Computed values

* SnCrMoSe₆ [P3m1]: rev-vdW-DF2 volume 22 A^3/atom
* monoclinic caustic soda, +1.5% (010) biaxial strain: PW91 (remark: doubtful) mh* (harmonic average over directions) 1.379 mₑ